Computed values

At the LAK on r2SCAN geometries level, an O atom (bonded to 3 In and 1 Ga; 2.69 Å from the defect) at an O vacancy holding two H (charge +2; as one H on metal and a hydroxyl; the missing O was bonded to 1 In and 2 Ga; nearest metals Ga at 1.6 Å, In at 2.1 Å, Ga at 2.7 Å, Ga at 3.0 Å and In at 3.2 Å) in indium gallium oxide (amorphous, 1 In per 1 Ga) (remark: such values missed their lab check; a learned potential made the glass; the sign means little, as η is near 1) shows a ¹⁷O quadrupole coupling constant (C_Q) of 2.44 MHz.
According to DFT-LDA, polar orthorhombic (Pca21) Hf0.5Zr0.5O2 with Gd on 6.25% of the cation sites and compensating vacancies on 1.56% of the O sites (clamped to the polar phase's (111) plane at -2% biaxial strain, in its own lowest orientation, one quasi-random Hf15Zr15Gd2O63 cell) (remark: not checked against measurements) has a relative energy with respect to the ferroelectric Pca2_1 film of -0.6 meV per formula unit.
According to PBE0-D3(BJ)//ωB97X-D3(BJ), the gas-phase reaction WF6 + Si(OOH)(OSiH3)3 → W(OOSi(OSiH3)3)F5 + HF (second reactant: a molecular model of a hydroperoxide; surface modeled: silica) (remark: not checked against measurements) has a reaction enthalpy ΔH_r (298 K) of 20.5 kJ mol⁻¹.
According to RPBE//rev-vdW-DF2, the surface reaction SiClF* → SiF* + Cl* on the Si-terminated PtSi(011) surface (axes b < a < c) (remark: not checked against measurements) has a Δ_rE for separately adsorbed species of -0.38 eV.
At the r2SCAN + T-matrix and Boltzmann transport level, Si on In's site in zinc-blende InAs [F-43m] (charge +1, no free-carrier scattering, 1e20 defects/cm³) (remark: this method missed its lab check on dopants that give free carriers; the host's gap nearly or wholly closes in this functional) shows a κ_L (300 K, defect mass perturbation only) of 19.5 W m-1 K-1.
According to HSE, Vac_N in wurtzite aluminum nitride (charge -2, spin 1/2, about Cs symmetry, nucleus: Al with 3 N at 1.93 to 1.96 Å, 2.74 Å from the atom with the most spin) (remark: rough, as it's sensitive to the k-mesh; the isotropic part lacks core polarization) has a smallest-magnitude principal component of A(²⁷Al) of 24.0 MHz, a principal ²⁷Al hyperfine coupling of second-largest magnitude of 35.5 MHz and a largest-magnitude principal component of A(²⁷Al) of 40.9 MHz.
According to transition-state theory on ωB97M-V//r2SCAN+rVV10, HfI4 adsorbed on a full inhibitor layer of butylphosphonic acid (bound by BuPO3H2 + OH* → PC4H10O3* + H2O; 3.4 per nm²) on a-SiO2 slab with 4.1 surface OH per nm² (1.45 nm² surface unit cell, gas-phase pressure of 10 Pa) (remark: not checked against measurements; one patch of a glass that a learned potential made; the slab has a lower form; with estimated vibrations) has a lg θ_eq for molecular adsorption at 250 °C, with no reactions considered of 0.0.
At the r2SCAN+rVV10 level, polar orthorhombic (Pca21) ZrO2 with In on 6.25% of the cation sites and compensating vacancies on 1.56% of the O sites ((111) film, +2% biaxial strain, one Zr30In2O63 SQS) (remark: not checked against measurements) shows a mean strain-clamped static permittivity, electronic plus ionic of 28.0, an ε_zz^S (static, z along the film normal) of 26.7, a one third of the trace of the optical dielectric tensor of 4.99, a long-axis (a) static dielectric constant, strain-clamped of 21.9, an ε_22(0), electronic plus ionic, at fixed strain of 29.1 and a polar-axis (c) static dielectric constant, strain-clamped of 32.9.
At the r2SCAN ΔSCF on r2SCAN+rVV10 geometries level, an F atom (bonded to W; F-W 1.86 Å) of intact adsorbed WF6 on clean Ru(0001) (surface coverage 0.99 nm⁻²) (remark: its lab check passed, but had no case like this) shows a F 1s binding energy (referenced to the Fermi level, calibrated to one measured line) of 683.85 eV.
According to r²SCAN, an interstitially incorporated O2 molecule in amorphous-phase Ga2O3 (charge -2, as a peroxide ion, with O bonded to Ga at 1.95 Å, Ga at 1.97 Å, and O bonded to Ga at 1.87 Å, Ga at 1.93 Å) (remark: a learned potential made the glass) has a r(O–O) of 1.448 Å, a highest harmonic LVM wavenumber of the defect in a rigid host of 943 cm^-1 and a mean QTAIM charge of those O atoms of -0.71 e.
According to r²SCAN, As substituting for S at the I2 intrinsic stacking fault on (0001) in hexagonal cadmium sulphide (CdS) [P6_3mc, hexagonal] (in the q = -1 charge state) (remark: not checked against measurements) has a dopant segregation energy at the site closest to the fault plane, taken from the side of the polar fault with the lower dopant energy, negative values meaning segregation is favored of 0.018 eV and a dopant segregation energy at the most favorable site near the fault, taken from the side of the polar fault with the lower dopant energy, negative values meaning segregation is favored of -0.006 eV.
According to r²SCAN, an H atom (neighbours Ga at 1.59 Å (which has 3 O), Zn at 2.02 Å (4 O); nearest O at 2.46 and 2.69 Å) at an O vacancy holding one H (charge 0; as H on metal; the missing O was bonded to 2 In, 1 Ga and 1 Zn; nearest metals Zn at 2.0 Å, Ga at 2.2 Å, In at 2.6 Å, In at 2.9 Å and Ga at 3.2 Å) in amorphous InGaZnO4 of low density (4.75 g/cm³) (remark: not checked against measurements; a learned potential made the glass; this form is never the stable one in HSE06) has a ¹H a_iso of 10.1 MHz, a smallest-magnitude principal value of the ¹H hyperfine tensor of 9.1 MHz, an intermediate-magnitude principal value of the ¹H hyperfine tensor of 9.4 MHz and a largest-magnitude eigenvalue of the ¹H hyperfine matrix of 11.8 MHz.